{"formula": "amorphous Al2O3 with 7.2 OH/nm²", "case": "reaction O-H* + GaMe3 → O-GaMe2* + CH4 (GaMe3 = trimethylgallium) at a full inhibitor layer of aniline (bound by aniline + OH* → C6H6N* + H2O; 4.5 per nm²), lateral cell area: 1.11 nm²", "xc": "r2SCAN+rVV10", "remark": "not checked against measurements; one patch of a glass that a learned potential made; the slab has a lower form", "apparent activation energy relative to the separated reactants [eV]": 0.97, "E_TS − E_IS, with the adsorbed state as initial state (IS) [eV]": 1.39, "change in transition-state energy on inhibition, inhibited minus uninhibited, most favourable site on each surface [eV]": 1.87, "reaction energy from the separated reactants to the adsorbed products [eV]": 0.19, "energy of the separated products relative to the separated reactants [eV]": -0.95}
{"formula": "a-HfO2-coated a-InGaZnO4", "case": "O atom (bonded to 1 Zn at 1.96 Å and 2 Hf at 1.98 to 2.36 Å; 2.1 Å into the amorphous HfO2 from the interface) in a stack", "xc": "HSE06", "remark": "one small model of the interface", "ground-state intrinsic atomic orbital charge q_IAO of O [e]": -0.94}
{"formula": "bare Ru(0001)", "case": "reaction HfCpCl3 → Hf(C5H5)Cl2* + Cl* (HfCpCl3 = trichloro(cyclopentadienyl)hafnium), 1.01 nm² cell", "xc": "RPBE//r2SCAN+rVV10", "remark": "not checked against measurements", "reaction energy from the separated reactants to the adsorbed products [eV]": -0.54}
{"formula": "Fd-3m diamond doped to a level of 2.8×10²¹/cm³ by replacing 1.56% of its C with N", "case": "non-SOC calculation, ordered array of charge-neutral dopants, undoped r2SCAN cell parameters, dopant point group 3m", "xc": "TASK on r2SCAN geometries", "remark": "not checked against measurements", "change in energy on doping of the lowest minority-spin level arising from the splitting of the conduction band edge [eV]": -0.442, "share of the minority-spin CBM spectral weight carried by the lowest split level [%]": 32, "shift of the second-lowest minority-spin CBM-derived level upon doping [eV]": -0.084, "spectral weight of the second-lowest minority-spin level derived from the conduction-band edge [%]": 48, "shift on doping of the third-lowest level into which the conduction band edge splits (minority spin) [eV]": 0.505, "spectral weight of the third-lowest level into which the conduction band edge splits (minority spin) [%]": 14}
{"formula": "Cu2O(100) with 5.6×10¹⁴ cm⁻² bridging OH (copper native oxide model)", "case": "reaction O-H* + HfCpCl3 → O-Hf(C5H5)Cl2* + HCl (HfCpCl3 = trichloro(cyclopentadienyl)hafnium), lateral cell area: 1.43 nm²", "xc": "HSE06-D3(BJ)//r2SCAN+rVV10", "remark": "r2SCAN+rVV10 missed its lab check on barriers; includes a rearrangement of the surface", "E_TS − E_IS, with the adsorbed state as initial state (IS) [eV]": 0.71}
{"formula": "wurtzite ZnO", "sg": "P63mc", "case": "Li on Zn's site next to a vacancy of Zn, in its lowest form at each charge", "xc": "HSE06", "remark": "the pair may not be bound; not checked against measurements", "P_min (q = -3, E_F at VBM), lowest principal value of the elastic dipole tensor P_ij (P > 0 for expansion) [eV]": 0.7, "intermediate principal value of the elastic dipole tensor (positive = expansive) for charge state -3, Fermi level at the VBM [eV]": 1.6, "maximum principal elastic dipole, charge -3, E_F − E_VBM = 0 (positive for expansion) [eV]": 2.0}
{"formula": "a shorted capacitor of tetragonal (P4mm) KNbO3 (001) between MoO2-ended SrMoO3(001) electrodes", "case": "17 cation planes thick, ending in KO, cubic perovskite SrMoO3 strained to fit the film, abrupt single-domain model, at the interface that the polarization points away from", "xc": "r2SCAN+rVV10", "remark": "not checked against measurements", "interfacial K–Mo contact density (K in the film, Mo in the electrode) [per nm²]": 25.4, "d_min(K_film–Mo_electrode) [Å]": 3.43, "average contact length d_avg from potassium in the film to molybdenum in the electrode [Å]": 3.43, "interfacial K–Sr contact density (K in the film, Sr in the electrode) [per nm²]": 6.3, "d_min(K_film–Sr_electrode) [Å]": 3.90, "average contact length d_avg from potassium in the film to strontium in the electrode [Å]": 3.90}
{"formula": "fully strained In0.5Ga0.5As epilayer on InP(001)", "case": "model's 24 In atoms bonded to four As in the In0.5Ga0.5As in a stack", "xc": "PBEsol on HSE06 geometries", "remark": "atoms' shifts narrowly missed their lab check; one small model of the interface; the alloy is an ordered stand-in", "mean initial-state ΔBE(In 3d) relative to the In0.5Ga0.5As interior average [eV]": 0.00, "lower end of the range of initial-state In 3d binding energy shifts from the average line inside the In0.5Ga0.5As [eV]": -0.01, "maximum initial-state chemical shift of the In 3d binding energy from its average inside the In0.5Ga0.5As [eV]": 0.01}
{"formula": "clean W(110)", "case": "reaction C5H7O2* + H2O → Hacac + OH* at a full inhibitor layer of acetylacetone (enol) (bound by Hacac → C5H7O2* + ½ H2; 2.7 per nm²), 1.48 nm² supercell, gas pressure 10 Pa", "xc": "transition-state theory on r2SCAN+rVV10", "remark": "this method missed its lab check on layers' densities and losses; the loss may only thin the layer", "log10 of the site-normalised net rate (s⁻¹) at 150 °C, parallel reactions not considered": -20.7, "log10 of the site-normalised net rate (s⁻¹) at 250 °C, parallel reactions not considered": -15.1, "log10 of the site-normalised net rate (s⁻¹) at 350 °C, parallel reactions not considered": -11.3, "log10 of the site-normalised net rate (s⁻¹) at 450 °C, parallel reactions not considered": -8.5}
{"formula": "La3V2N6", "sg": "I4/mmm", "case": "r2SCAN structure", "xc": "HSE06", "⟨v_F⟩ [×10⁵ m/s]": 6.64}
{"formula": "a shorted capacitor of polar (Pca21) HfO2 (001) between Ag(111) electrodes", "case": "8 cation planes thick, fcc Ag strained to fit the film, abrupt single-domain model, polarization counted from cubic fluorite, planes counted from the interface that the polarization points away from", "xc": "r2SCAN+rVV10", "remark": "not checked against measurements", "N(E_F) in cation plane 1 [per eV per cation]": 0.016, "N(E_F) in cation plane 2 [per eV per cation]": 0.0014, "N(E_F) in cation plane 3 [per eV per cation]": 8.9e-05, "N(E_F) in cation plane 4 [per eV per cation]": 9.9e-06, "N(E_F) in cation plane 5 [per eV per cation]": 3e-05, "N(E_F) in cation plane 6 [per eV per cation]": 0.00034}
{"formula": "free-standing (100) slab of antipolar orthorhombic (Pbca) ZrO2 with 6 cation layers", "case": "indices referred to a 10.1 × 5.3 × 5.1 Å cell, in-plane lattice parameters optimized, as-cut areas used, clean surfaces", "xc": "r2SCAN+rVV10", "remark": "not checked against measurements", "interlayer separation Δz between cation planes 1 and 2 (plane 1 at the surface, two-face average) [Å]": 2.267, "interlayer separation Δz between cation planes 2 and 3 (plane 1 at the surface, two-face average) [Å]": 2.712, "interlayer separation Δz between cation planes 3 and 4 (plane 1 at the surface, two-face average) [Å]": 2.314}
{"formula": "tetragonal La2Ni2In", "sg": "P4/mbm, tetragonal", "case": "r²SCAN geometry", "xc": "r2SCAN + Boltzmann transport with a constant relaxation time", "remark": "this method missed its lab check on Hall coefficients for a constant mean free path; the mean Hall coefficient's sign depends on the scattering that is assumed", "low-field Hall coefficient R_0 for H ∥ a at T = 295 K [×10⁻¹⁰ m³/C]": 0.208, "low-field ordinary Hall coeff. (295 K, B ∥ c, n-type negative) [×10⁻¹⁰ m³/C]": -0.740, "ordinary R_H at 295 K (low-field limit, directional average, negative if electron-like) [×10⁻¹⁰ m³/C]": -0.108}
{"formula": "zinc blende ZnO with Li on 25% of the cation sites and Sc on 25% of the cation sites", "case": "stress-free, one quasi-random Zn24Li12Sc12O48 cell", "xc": "HSE06 on r2SCAN+rVV10 geometries", "remark": "not checked against measurements", "valence band top measured from that of the wurtzite phase, using anion alignment [eV]": -0.23, "E_CBM − E_CBM(wurtzite), aligned at the anions [eV]": -0.12}
{"formula": "vapor-phase ZnH(SH) splitting into neutral ZnH and SH fragments", "xc": "CCSD(T)//ωB97X-D3(BJ)", "remark": "not checked against measurements", "D_0 [eV]": 3.75}
{"formula": "the reactant complex of the gas-phase abstraction BBr3 + SiCl3 → BBr2 + SiBrCl3", "case": "doublet", "xc": "ωB97X-D3(BJ)", "boron–bromine distance for the bond that the reaction cleaves [Å]": 1.94, "Mayer bond index of the B-Br bond that the reaction cleaves": 1.24, "r_Si–Br (bond formed during the reaction) [Å]": 3.14, "Mayer bond order for the silicon–bromine bond established in the course of the reaction": 0.11}